DFT results

Q: What does HSE06 hybrid DFT give for the Mn$_{B}$ defect in c-BN (charge -1, spin 5/2, about Td symmetry, nucleus: Mn with 4 N at 1.86 Å, part of the defect and with the most spin) (remark: transition-metal guests' couplings missed their lab check; the orbital term is left out, and may be large)?
A: The isotropic ⁵⁵Mn hyperfine coupling a is -81.9 MHz and the axial ⁵⁵Mn hyperfine coupling b (A∥ = a + 2b) is 0.00 MHz.

Task: estimate the HSE06 hybrid DFT result for substitutional Mn in diamond (C) (charge +1, spin 1, about C3v symmetry, nucleus: Mn with 12 C at 1.77 to 2.56 Å, part of the defect and with the most spin) (remark: transition-metal guests' couplings missed their lab check; the orbital term is left out, and may be large).
Answer: isotropic ⁵⁵Mn hyperfine coupling a -17.4 MHz and axial ⁵⁵Mn hyperfine coupling b (A∥ = a + 2b) 1.15 MHz

Task: estimate the PBEsol on HSE06 geometries result for a F$_{N}$-Mn$_{Ga}$ pair in wurtzite GaN (charge -1, spin 5/2, about C1 symmetry, nucleus: Mn with 3 N at 2.04 to 2.09 Å and 1 F at 2.09 Å, part of the defect and with the most spin) (remark: transition-metal guests' couplings missed their lab check; the orbital term is left out, and may be large).
Answer: isotropic ⁵⁵Mn hyperfine coupling a -65.9 MHz and axial ⁵⁵Mn hyperfine coupling b (A∥ = a + 2b) -2.62 MHz

Task: estimate the r2SCAN on HSE06 geometries result for Mn on La's site in hexagonal La2O3 [P-3m1] (charge -1, spin 5/2, about C3v symmetry, nucleus: Mn with 4 O at 2.08 to 2.15 Å, part of the defect and with the most spin) (remark: transition-metal guests' couplings missed their lab check; the orbital term is left out, and may be large).
Answer: isotropic ⁵⁵Mn hyperfine coupling a -79.9 MHz and axial ⁵⁵Mn hyperfine coupling b (A∥ = a + 2b) -1.78 MHz